Calculated properties

crystal & symmetry & method & result \\
\hline
barium copper tin phosphide (BaCuSnP) & P4/nmm, No. 129 & r²SCAN+rVV10 & electrons per atom (filled shells, Sn 5p) 2.9; band centre from the Fermi level (filled shells, Sn 5p) -2.44 eV; electrons per atom (filled shells, P 3p) 4.5; band centre from the Fermi level (filled shells, P 3p) -2.91 eV \\
RaZr(AsO4)2 & C2/m, No. 12 & r²SCAN & electrons per atom (filled shells, O 2p) 5.0; band centre from the valence band top (filled shells, O 2p) -1.94 eV \\
PbGeO3 & R-3 & r²SCAN & mean Bader basin volume (Pb) 24.7 Å³; mean Bader basin volume (Ge) 8.1 Å³; mean Bader basin volume (O) 15.8 Å³ \\
Ba2SrY2Cu2PtO10 & C2/m, No. 12 & r²SCAN+U & nearest neighbours (Cu–O) 1.93 Å; nearest neighbours (Pt–O) 2.01 Å; nearest neighbours (Y–O) 2.24 Å; nearest neighbours (Ba–O) 2.49 Å; nearest neighbours (Sr–O) 2.61 Å \\